First-principles data

| crystal | case | functional | remark | quadrupole coupling C_Q of ⁶⁷Zn [MHz] |
|---|---|---|---|---|
| amorphous indium-zinc oxide (1:5 In:Zn) | Zn atom (bonded to 4 O at 1.92 to 2.04 Å), quenched structure 5, no defects | HSE06 on r2SCAN geometries | such values missed their lab check; a learned potential made the glass | 23.4 |
| amorphous gallium-zinc oxide (1:5 Ga:Zn) | Zn atom (bonded to 4 O; 2.99 Å from the defect) at interstitial H (charge -1; as H on metal; nearest metals Zn at 1.6 Å, Zn at 1.7 Å, Zn at 2.4 Å, Zn at 2.4 Å and Zn at 3.0 Å) | HSE06 on r2SCAN geometries | such values missed their lab check; a learned potential made the glass; usually not the lowest form at this charge | 27.9 |